DFT results

Compound & Case & Method & Remark & pre-reaction adsorption energy (negative = favorable) [eV] & ΣE(isolated products) − ΣE(isolated reactants) [eV] & Reaction energy E$_{rxn}$ (separated reactants to separated products, best of the sites sampled) [eV] & Adsorbed product complex energy with respect to the isolated reactants [eV] & Energy required to desorb the volatile reaction product [eV] \\
\hline
amorphous SiO$_2$ with a free OH density of 1.4 nm⁻² & etch step (*O)SiF3 + H2O(g) → *OH + SiF3(OH)(g) (H2O breaking the last Si-O back bond; once the site has reacted with 2 HF), at the Si that starts bonded to F at 1.56, F at 1.57, F at 1.58 and O at 1.59 Å, whose 1.59 Å bond breaks, 1.45 nm² cell & RPBE//r²SCAN+rVV10 & not checked against measurements; one patch of a glass that a learned potential made; one site of one small amorphous model; the surface is metastable, as it has a lower form & -0.02 & -0.04 & -0.10 & 0.08 & -0.12 \\